Computed values

PBEsol ΔSCF on r2SCAN+rVV10 geometries gives a surface O atom (bonded to Si, and to Hf of the adsorbate; 0.3 Å below the adsorbate-free surface's top heavy atom) beside the adsorbed product of the step O-Hf(C5H5)(NMe2)2* + MeOH → O-Hf(C5H5)(NMe2)(OMe)* + HNMe2 (earlier: HfCp(NMe2)3 binds at O-H and loses NMe2 as HNMe2) on low-cristobalite SiO₂ (101) facet terminated by single silanols at 4.9/nm² (coverage 0.61 per nm²) (remark: its lab check passed, but had no case like this; the product may have lower forms) an O 1s core-level binding energy (CLBE, from the surface's pre-adsorption vacuum level, aligned to one measured peak) of 536.59 eV and a ΔBE(O 1s) vs. the substrate peak of -1.36 eV.

DFT (r2SCAN) gives bismuth-doped silicon (Fd-3m) with a substitutional dopant concentration of 9.2×10²⁰ cm⁻³ (1.85 at.%) (periodic array of neutral dopants, at the undoped r2SCAN lattice) (remark: the same calculation in HSE06 missed its lab check) an optical effective mass change with SOC relative to the value without SOC (undoped host, rigid bands, equal electron count) of 0.0 %.

r2SCAN ΔSCF gives a gold dopant on a gallium site (Au_Ga) in IGZO (InGaZnO₄) (space group #10) (Ga and Zn ordered in rows, charge 0, atom: O with 1 Ga at 2.03 Å, 2 Zn at 2.03 to 2.04 Å and 1 Au at 2.04 Å, 2.0 Å from the defect) (remark: such values missed their lab check) an O 1s core-level shift relative to the same site in the perfect crystal of 0.55 eV, an O 1s XPS chemical shift vs. the mean of all oxygen sites in the defect-free crystal of 0.62 eV, an initial-state term of ΔEB(O 1s) (defective minus perfect crystal, same site) of 1.08 eV and a final-state contribution to the O 1s core-level shift relative to the same site in the perfect crystal of -0.53 eV.

optB88-vdW on rev-vdW-DF2 geometries predicts that an ordered monolayer of the thiol C8H18S (R-SH → RS* + ½ H2, R = octyl) on clean W(110) (3.54 molecules per nm², 1 per cell) (remark: this kind of calculation missed its lab check; such changes were mostly too negative; noisy by about 0.05 eV) has a work function change upon coating of -2.09 eV.

hybrid DFT (HSE06) gives the boron-nitrogen pair (B_Si–N_Si) in diamond cubic silicon (charge -1, spin 1/2, about C3v symmetry, nucleus: Si with 4 Si at 2.35 to 2.36 Å, 3.42 Å from the atom with the most spin, mean of 3 alike) (remark: sensitive to the k-mesh) a Voronoi spin population of the atom of 0.031 electrons, a s-orbital spin population in the atom's PAW sphere of 0.006 electrons, a local p-channel spin population (PAW-sphere projection) of 0.006 electrons and a d-orbital spin population in the atom's PAW sphere of 0.001 electrons.

r2SCAN-D4//ωB97X-D3(BJ) predicts that the gas-phase ion-pair formation e⁻ + MoHF4 → MoHF3⁺ + F⁻ + e⁻ (remark: not checked against measurements) has a 0 K thermochemical threshold energy of 10.15 eV.

RPBE//PBE0-D3(BJ) predicts that the gas-phase reaction HMe-amd → CH3NC(CH3)NH + CH3 (HMe-amd: N,N'-dimethylacetamidine) (remark: not checked against measurements) has a reaction enthalpy at 298 K of 285.3 kJ mol⁻¹.

DFT (LDA) predicts that cation-codoped polar orthorhombic HfO₂ containing Sc (6.25% of cation sites) and Ta (6.25% of cation sites) (stress-free, one quasi-random Hf28Sc2Ta2O64 cell, uniform polarization reversal with oxygen crossing the cation planes, through Pbcm) (remark: the same calculation in r2SCAN+rVV10 missed its lab check; real films switch at far lower fields) has an intrinsic coercive field for forward switching, from the steepest slope of the energy path of 18.5 MV/cm and an intrinsic coercive field from max. dE/dP along the path, backward switching of 18.4 MV/cm.

DFT (r2SCAN) gives ruthenium (Ru) (space group #194) (in shear on (11-22) along [11-2-3], other stresses relaxed) (remark: this method missed its lab check) an ideal shear strength (first maximum of the true stress) of 23.8 GPa and a ratio of ideal shear strength to shear modulus of 0.108.

PBEsol ΔSCF on r2SCAN+rVV10 geometries predicts that a surface Co atom (bonded to 2 H and 9 Co; 0.1 Å above the adsorbate-free surface's top heavy atom) beside reacted CoCp2 (split into C10H8Co (on Co) and 2 × H (on Co)) on bare Co(0001) (coverage 1.19 per nm²) (remark: its lab check passed, but had no case like this; other products may be lower; about the mean of a spin-split line) has a ΔBE(Co 2p3/2) vs. the substrate peak of -0.14 eV.

r2SCAN-D4//ωB97X-D3(BJ) gives the gas-phase dissociative ionization e⁻ + FeI2 → FeI + I⁺ + 2 e⁻ (remark: not checked against measurements; includes a large, rough spin-orbit shift; a ground state's spin is unsure) a 0 K thermochemical threshold energy of 13.82 eV.

rev-vdW-DF2 gives MoCp(CO)2(NO) adsorbed on Mo(110) precovered with 9.1 NH per nm² (1.75 nm² cell) a largest C-O bond length inside the adsorbate of 1.36 Å, a Mo–N bond length in the adsorbate of 2.08 Å and a N–O bond length in the adsorbate of 1.44 Å.

hybrid DFT (HSE06) predicts that Ta on Si's site in beta-Si3N4 (space group P63/m) (in its lowest form at each charge) (remark: the spin is unsure; not checked against measurements) has a ΔE_form at ε_vol = -1.5% (hydrostatic), q = -1, EF at VBM of 278 meV, a ΔE_form at ε_vol = +1.5% (hydrostatic), q = -1, EF at VBM of -274 meV, a strain-induced shift in formation energy under -2% in-plane biaxial strain on (001), q = -1, EF = E_VBM of 467 meV, a strain-induced shift in formation energy under +2% in-plane biaxial strain on (001), q = -1, EF = E_VBM of -451 meV, a change in defect formation energy at -1% strain under uniaxial stress along [100] for charge state -1, most favorable orientation, Fermi level at the VBM of -10 meV and a change in defect formation energy at +1% strain under uniaxial stress along [100] for charge state -1, most favorable orientation, Fermi level at the VBM of -155 meV.

rev-vdW-DF2 gives atomic H adsorbed on bare CoSi2(111), ending in a Si-Co-Si trilayer (coverage 0.91 per nm²) a d_min(H_ads-Co_surf) of 1.61 Å.

B2GP-PLYP-D3(BJ)//ωB97X-D3(BJ) gives electron-impact polar dissociation of SiH gas to H⁻ + Si⁺ (remark: not checked against measurements) a 0 K thermochemical threshold energy of 10.48 eV.

r2SCAN+rVV10 gives SiF₄ adsorbed on bare rutile-phase TiO₂(110) (coverage 0.87 per nm², reacted: split into SiF3 (on O and Ti) and F (on Ti), 1 Si-F bond opened) (remark: not checked against measurements; depends on the slab's thickness; other products may be lower) a reaction energy for chemisorption from the gas, with reaction at the surface (negative = exothermic) of -1.63 eV.

transition-state theory on HSE06-D3(BJ)//r2SCAN+rVV10 gives the reaction [C4H9S]* + Hf(OtBu)4 → OtBu* + [C4H9S]Hf(OtBu)3 (Hf(OtBu)4 = tetrakis(tert-butoxo)hafnium) at a full inhibitor layer of butanethiol (bound by BuSH + OH* → C4H9S* + H2O; 3.3 per nm²) on a-HfO₂ slab with 6.7 surface OH per nm² (1.19 nm² cell, gas at 10 Pa) (remark: not checked against measurements; crowded by its periodic images; from a constrained structure, not a true saddle; one patch of a glass that a learned potential made; the separated products may be too high; with estimated vibrations) a log10 of the net rate per site in s⁻¹ at 150 °C, ignoring competing reactions of -20.1, a log10 of the net rate per site in s⁻¹ at 250 °C, ignoring competing reactions of -17.7 and a log10 of the net rate per site in s⁻¹ at 350 °C, ignoring competing reactions of -16.0.

HSE06 + transition-state theory with r2SCAN prefactors gives missing oxygen atom in amorphous In-Ga-Zn oxide with In, Ga and Zn in the atomic ratio 3:1:2 (168-atom sample no. 3) (remark: a learned potential made the glass; not checked against measurements; corrected for the glass's own relaxation) an activation energy of the defect diffusion coefficient, charge +2, 100–400 °C of 1.42 eV and an Arrhenius pre-exponential of the diffusivity as log10(D0 in cm²/s), q = +2, T = 100–400 °C of -1.2.

transition-state theory on rev-vdW-DF2//r2SCAN+rVV10 gives the reaction Ru(PhEt)(Et-chd) → Ru(PhEt)* + Et-chd* (Ru(PhEt)(Et-chd) = (1-ethyl-1,4-cyclohexadiene)(ethylbenzene)ruthenium) at a full inhibitor layer of butanethiol (bound by BuSH → C4H9S* + ½ H2; 5.6 per nm²), less one molecule per cell, on bare TiN(100) surface (1.78 nm² cell, gas at 10 Pa) (remark: not checked against measurements; a structure isn't fully relaxed; from a constrained structure, not a true saddle; the reference layer relaxed to a lower form; with estimated vibrations) a log10 of the forward rate constant from the adsorbed state (s⁻¹) at 250 °C of -33.6.

r2SCAN+rVV10//rev-vdW-DF2 predicts that CH3CHCH2 adsorbed on Rh(111) precovered with 4.0 CH3C per nm² (1.01 nm² cell) (remark: the same calculation in rev-vdW-DF2 missed its lab check on clean surfaces; the slab's lower magnetic state isn't used) has an adsorption energy ΔE_ads (exothermic negative) of -1.32 eV and a ΔE_ads relative to the clean surface (positive = weaker adsorption) of 0.23 eV.

transition-state theory with Eckart tunneling on ωB97M-V//ωB97X-D3(BJ) gives the vapor-phase ligand metathesis of Ga(CH₃)₃ with SiH₂I₂ giving Ga(CH₃)₂I and SiH₂ICH₃ (remark: not checked against measurements) a common logarithm of the high-pressure limiting rate coefficient in cm³ molecule⁻¹ s⁻¹ at 100 °C of -28.1, a common logarithm of the high-pressure limiting rate coefficient in cm³ molecule⁻¹ s⁻¹ at 200 °C of -25.3, a common logarithm of the high-pressure limiting rate coefficient in cm³ molecule⁻¹ s⁻¹ at 300 °C of -23.5 and a common logarithm of the high-pressure limiting rate coefficient in cm³ molecule⁻¹ s⁻¹ at 400 °C of -22.1.

PBE0-D3(BJ) gives gaseous [BMe2Br]2 a B-L bond length (L bound through C) of 1.554 Å, a B-L bond length (L bound through Br) of 1.950 Å, a q(B) of the central atom, IAO of 0.30 e, a q(B) of the central atom from Bader analysis of 1.93 e and a through-space distance between the two central atoms of 3.699 Å.

TASK gives SrAu₅ (space group #191) (remark: not checked against measurements) a Fermi surface area (both spin channels included) of 25.1 Å⁻², an average Fermi velocity of 11.4 ×10⁵ m/s and a density of states at the Fermi level of 0.307 states/(eV atom).

CCSD(T)//PBE0-D3(BJ) gives the gas-phase reaction VO(OiPr)3 + H2O → VO(OH)(OiPr)2 + iPrOH (remark: not checked against measurements) a reaction enthalpy at 298 K of 26.1 kJ mol⁻¹.